Calculated properties

surface dissociation step SiCl3CH2CHCH2* + * → SiCl2CH2CHCH2* + Cl* on Co/Si-terminated CoSi(100) by harmonic transition-state theory on optB88-vdW//rev-vdW-DF2 (remark: the same calculation in rev-vdW-DF2 missed its lab check on barriers; DFT didn't follow the whole path) -> log10 of the backward rate constant in s⁻¹ (300 °C, per site at unit coverages) -0.2, log10 of the reaction probability per collision from the gas (300 °C) 0.0
H3O⁺-assisted hydrolysis of Si(OSiH3)2F–OSiH3 (a cluster mimicking SiO2) at the Si–O bond in water, 3 further explicit waters, etchant at 1 mol/L, associative path by r²SCAN-D4/SMD//B3LYP-D4 (remark: this method missed its lab check; probably too high, as the hydronium must stay beside the bond) -> Gibbs energy of the reactant complex relative to the separated reactants (25 °C) 37.3 kJ/mol, Gibbs energy of the first transition state relative to the separated reactants (Si-O forms, 25 °C) 74.2 kJ/mol, Gibbs energy of the intermediate relative to the separated reactants (adduct, 25 °C) 71.0 kJ/mol, Gibbs energy of the second transition state relative to the separated reactants (Si-O breaks and 2 H transfers, 25 °C) 101.5 kJ/mol, Gibbs energy of the product complex relative to the separated reactants (25 °C) 49.8 kJ/mol
clean (111) surface of copper, reaction Hf(MeCp)2Me(OMe) → Hf(MeCp)2(OMe)* + Me* (Hf(MeCp)2Me(OMe) = methoxo(methyl)bis(methylcyclopentadienyl)hafnium) at a full inhibitor layer of acetylacetone (enol) (bound by Hacac → C5H7O2* + ½ H2; 2.7 per nm²), less one molecule per cell,, 1.48 nm² cell, gas at 10 Pa by transition-state theory on optB88-vdW//r²SCAN+rVV10 (remark: not checked against measurements; a lower path may exist; from a constrained structure, not a true saddle; the inhibitors move aside, over an unknown barrier; the product can fall back, so it assumes a further step that takes 1 s; with estimated vibrations) -> log10 of the net rate per site in s⁻¹, ignoring competing reactions (150 °C) -10.0, log10 of the net rate per site in s⁻¹, ignoring competing reactions (250 °C) -10.8, log10 of the net rate per site in s⁻¹, ignoring competing reactions (350 °C) -11.5
bixbyite In2O3, Fe substitutional on In, on the In site with 6 O neighbours at a mean 2.18 Å, net spin 3 μB at charge +2 and 4 μB at charge +1, in a metastable form at charge +1 by HSE06 + one-dimensional multiphonon theory (remark: a lower electronic state was found; the carrier changes its orbital on the way; the host also self-traps holes; the repulsion is overstated; such values missed their lab check badly, and real capture can be far faster) -> direct multiphonon capture cross-section at 300 K (hole capture at charge +1) 2.4e-21 cm², direct multiphonon capture cross-section at 150 K (hole capture at charge +1) 2.2e-23 cm², direct multiphonon capture cross-section at 450 K (hole capture at charge +1) 2.3e-20 cm², direct multiphonon capture coefficient at 300 K (hole capture at charge +1) 1.3e-14 cm³/s, activation energy of the capture cross-section near 300 K (hole capture at charge +1) 0.16 eV
amorphous 1:1:2 indium-gallium-zinc oxide, O atom (bonded to 1 In and 3 Zn; 3.09 Å from the defect) at interstitial H (charge +1; as a hydroxyl; nearest metals Ga at 2.3 Å, Zn at 2.4 Å, Ga at 2.7 Å, Zn at 2.9 Å and Ga at 3.6 Å) by r²SCAN (remark: not checked against measurements; a learned potential made the glass; without the cell's charged background, about 0.2 eV higher per unit of positive charge; with the core hole its sign may differ) -> initial-state O 1s binding-energy shift (relative to its element's mean in the defect-free film) 0.00 eV, initial-state O 1s binding-energy shift (relative to the same atom without the defect) -0.35 eV
thermal ALD process for TaSi2 with TaBr5 as the first precursor and SiH3N(CH3)2 as the second reactant on Si-terminated TaSi2(10-12), doses: 10 Pa for 2 s then 100 Pa for 10 s, with 5 s purges by a mean-field microkinetic model on RPBE//rev-vdW-DF2 (worse than guessing on published processes) (remark: this model missed its lab check; some by-products' volatility is assumed; saturation is unsure, as dense layers rebuild the surface; no growth of TaSi2; that may be false, as this functional puts deposition too far uphill) -> net Si growth per cycle (400 °C) 0.14 atoms/nm², net Ta growth per cycle (400 °C) 0.068 atoms/nm²
alpha-Al2O3 [R-3c, no. 167], vacant Al site, charge -1, spin 1, about C1 symmetry, nucleus: Al with 6 O at 1.82 to 1.97 Å, 1.93 Å from the atom with the most spin by r²SCAN on HSE06 geometries (remark: the isotropic part lacks core polarization) -> isotropic ²⁷Al hyperfine coupling a -9.96 MHz, axial ²⁷Al hyperfine coupling b (A∥ = a + 2b) 0.54 MHz
wurtzite GaN with Zn on 16.7% of the cation sites and Zr on 16.7% of the cation sites, (0001) film at 0% biaxial strain, one quasi-random Ga32Zn8Zr8N48 cell by GGA-PBEsol (remark: not checked against measurements) -> lattice constant a 3.268 Å, lattice constant c 5.217 Å
bcc Mo(110) / 1 atomic plane of hcp Ru(0001) / bcc Mo(110) junction, listed from the bottom up, matched at 14:15:14 surface cells, strained by up to 1.8%, each crystal's close-packed rows turned from the last one's by 11° then 11° by r²SCAN (remark: an idealized interface; a layer is distorted or partly rebuilt) -> interlayer spacing (between the lower Mo and the Ru) 2.19 Å, shortest Mo-Ru distance (between the lower Mo and the Ru) 2.47 Å
quartz (SiO2) [P3_221, no. 154], interstitial F neighboring an As substitutional on Si, in its lowest form at each charge by HSE06 (remark: not checked against measurements) -> relaxation volume (charge +1, Fermi level at the valence band top) 3.8 Å³, relaxation volume (charge +1, Fermi level at the conduction band bottom) 20.6 Å³
tetragonal MoSi2(112) slab with Si termination and a SiCl adsorbate layer, 1.24 nm² cell by rev-vdW-DF2 -> work function (0.8 per nm²) 4.76 eV, mean Bader charge per adsorbate (0.8 per nm²) -0.15 e, work function (9.7 per nm²) 5.54 eV, mean Bader charge per adsorbate (9.7 per nm²) -0.03 e
zinc-blende InP [F-43m], vacancy of In, charge -1, spin 1, about C2v symmetry, nucleus: In with 4 P at 2.51 to 2.59 Å, 4.91 Å from the atom with the most spin, mean of 2 alike by PBEsol on HSE06 geometries (remark: a lower, rearranged state exists; the ground state is unsure; the isotropic part lacks core polarization) -> isotropic ¹¹⁵In hyperfine coupling a -11.7 MHz, axial ¹¹⁵In hyperfine coupling b (A∥ = a + 2b) -0.20 MHz